Simulation summary

* In<sub>2</sub>SbAs (I-42d): Meep, on r2SCAN+rVV10 with the gap of HSE06 WGP extinction ratio at 365 nm 25.5 dB, WGP transmission T (λ = 365 nm) 67 %